Simulation summary

α-cristobalite SiO₂(101) with 4.9 Q³ silanols/nm², surface O atom (bonded to Si, and to Ru of the adsorbate; 0.4 Å below the adsorbate-free surface's top heavy atom) beside the adsorbed product of the step O-Ru(EtCp)* + H2O + H2O → O-Ru(OH)* + EtCpH + H2O (earlier: Ru(EtCp)(dmpd) binds at O-H and loses dmpd as Hdmpd; dmpd = 2,4-dimethylpentadienyl), coverage = 0.61/nm2; r2SCAN ΔSCF on r2SCAN+rVV10 geometries (remark: its lab check passed, but had no case like this; the product may have lower forms); core-level O 1s binding energy (from the vacuum level of the adsorbate-free surface, calibrated to one measured line) 536.94 eV; core-level O 1s binding-energy shift (relative to the substrate's own line) -1.03 eV; initial-state part of the O 1s shift (relative to the substrate's own line) -0.19 eV; final-state (screening) part of the O 1s shift (relative to the substrate's own line) -0.84 eV